Calculated properties

compound; system; theory; remark; result
clean silicon (001) surface with a 2×1 reconstruction; "reaction PH3(g) → PH2* + H* (dissociative adsorption; PH2 goes to the Si atom and H to the Ge atom) at the two atoms of one dimer (bare Si and bare Ge), surface cell area 2.36 nm²"; rev-vdW-DF2//r2SCAN+rVV10; not checked against measurements; "ΔE_ads before reaction (negative if bound) -1.19 eV; reaction energy relative to the separated reactants -1.65 eV"
(101)-oriented SiO₂ in the alpha-cristobalite phase with 4.9 surface F atoms per nm²; "etch step (*O)SiF3 + CF4(g) → *OCF3 + SiF4(g) (CF4 breaking the last Si-O back bond; once the site has reacted with 2 HF), 1.63 nm² supercell"; HSE06-D3(BJ)//r2SCAN+rVV10 with a CCSD(T) cluster correction; not checked against measurements; "energy of adsorption before reaction (negative = favourable) -0.10 eV; reaction energy from separated reactants to separated products 0.01 eV; reaction energy from separated reactants to adsorbed products -0.19 eV; desorption energy of the gas-phase product 0.20 eV"
β-Si₃N₄(0001) with NH₂ at 6.0 × 10¹⁴ cm⁻² and NH at 6.0 × 10¹⁴ cm⁻²; reaction N-H* + SiH3(NMe2) → N-SiH3* + HNMe2 (first ligand exchange), 1.50 nm² surface cell; HSE06-D3(BJ)//r2SCAN+rVV10 with a CCSD(T) cluster correction; not checked against measurements; "pre-reaction adsorption energy (negative = energetically favorable) -0.42 eV; reaction energy from separated reactants to separated products -0.42 eV; reaction energy from isolated reactants to adsorbed products (before desorption) -0.67 eV; desorption energy of the gas-phase product 0.25 eV"
H-Si(110) surface with each top Si atom singly terminated; "etch step (*Si)(*SiH)SiF2 + HCl(g) → (*Si)SiClF2 + *SiH2 (HCl breaking the Si-Si chain bond; once the site has reacted with 1 HF), 1.25 nm² supercell"; HSE06-D3(BJ)//r2SCAN+rVV10 with a ωB97M-V cluster correction; not checked against measurements; "energy of adsorption before reaction (negative = favourable) -0.19 eV; reaction energy from separated reactants to product -0.04 eV"
hydroxylated m-HfO₂(1̄11) with 2.3 terminal and 2.3 bridging OH groups per nm²; reaction O-H* + Hf(MeCp)2Me(OMe) → O-Hf(MeCp)Me(OMe)* + MeCpH (first ligand exchange), surface cell area 1.31 nm²; RPBE//r2SCAN+rVV10; not checked against measurements; "ΔE_ads before reaction (negative if bound) 1.45 eV; reaction energy from separated reactants to separated products -0.25 eV; E_rxn at the most stable site found (separated products vs. separated reactants) -0.69 eV; reaction energy from separated reactants to adsorbed products, before desorption -0.05 eV; desorption energy of the gaseous product -0.20 eV"
clean germanium (001) surface with a 2×1 reconstruction; reaction BH3(g) → BH2* + H* (dissociative adsorption) at neighbouring atoms of two dimers in one row (bare Ge and bare Ge), surface cell area 2.56 nm²; HSE06-D3(BJ)//r2SCAN+rVV10; not checked against measurements; "ΔE_ads before reaction (negative if bound) -1.44 eV; reaction energy relative to the separated reactants -1.19 eV"
clean (112̄0) surface of AlN; "reaction NH3(g) → NH2* + H* (dissociative adsorption; NH2 goes to the Al atom and H to the N atom) at two bonded surface atoms (bare Al and bare N), surface cell area 1.07 nm²"; RPBE//r2SCAN+rVV10; not checked against measurements; "ΔE_ads before reaction (negative if bound) -1.36 eV; reaction energy relative to the separated reactants -1.02 eV"
bilayer-stepped 4H-SiC(0001), otherwise H-saturated; "reaction SiCl2(g) → SiCl2* (addition to dangling bonds; one Si atom bonds to the bare site) at a bare C atom at a step's edge, co-adsorbed H on an adjacent C, slab supercell with 2.62 nm² surface area per side"; ωB97M-V//r2SCAN+rVV10; not checked against measurements; "ΔE_ads before reaction (negative if bound) -0.36 eV; reaction energy relative to the separated reactants -1.62 eV"
clean Si(001)-2x1, one subsurface P just under the site; reaction GeH4(g) → GeH3* + H* (dissociative adsorption) at the two atoms of one dimer (bare Si and bare Si), surface cell area 2.36 nm²; RPBE//r2SCAN+rVV10; not checked against measurements; "ΔE_ads before reaction (negative if bound) 0.03 eV; reaction energy relative to the separated reactants -1.82 eV"